First-principles data

Hf2N2O (space group C2/c); DFT (PBEsol); E_form: -2.3 eV atom⁻¹
GeZrTi2O8 (space group I-4m2); DFT (PBE); harmonic mean of the directional hole effective masses: 1.765 m_0